First-principles data

CsNiRu2Sb3 (Immm) was studied in r²SCAN+rVV10, where its cell volume per atom equals 28 Å3/atom.
Ag2IBr (I4_1/amd) was studied in r²SCAN+rVV10, where its cell volume per atom equals 26 Å3/atom.
Fe3ZnAlB3 (Cmcm) was studied in r2SCAN, where its cell volume per atom equals 9 Å3/atom.
RuB4S4 (P1) was studied in HSE06, where its calculated band gap equals 2.6 eV.
Within r²SCAN, MnO/MgO/Mo(100) is found to have an electronic work function φ of 2.36 eV, an E_ordering of 17.9 meV, a stress in the film of 4.94 N/m and a work of separation of 2.55 J/m^2.
InAs: the InAs(110) surface with 1 O and 2 S added, structure 5c41c2 was studied in PBEsol, where its total energy change from the initial state equals 0.19 eV.
Ba2Hf5Be12 (R-3m) was studied in r2SCAN, where its enthalpy of formation equals -0.1 eV/atom.
Within PBE, Pt3Si (Pm-3m) is found to have a magnetization M of 0.0 μB/atom.
Within RPBE, the Pt-terminated Pt/Co bilayer supported on Ru(0001) at T = 200 °C is found to have a lowest energy of exchange with the subsurface layer of 0.44 eV.
The hydrogen interstitial (H(i)) in CaCu5 (P6/mmm) was studied in r2SCAN, where its binding energy Eb of one inserted H atom equals -0.02 eV, its volume change on inserting one H atom equals 3.3 Å3 and its change in total cell magnetisation on addition of one hydrogen atom equals 0.00 μB.
the La3Ta2N6 (101) surface (I4/mmm) was studied in r2SCAN, where its specific surface energy equals 1.3 J/m^2.
Sc3Si5-contacted silicon with 1/3 Al occupancy of plane 1 at a doping level of 3×10²⁰/cm³ was studied in LDA, where its energy barrier for electrons equals 0.225 eV, its work of separation equals 2.92 J/m^2, its energy depth of EF within the slab's own electronic bands equals 0.00 eV and its log10 of the p-type specific contact resistivity equals -8.90 Ω cm².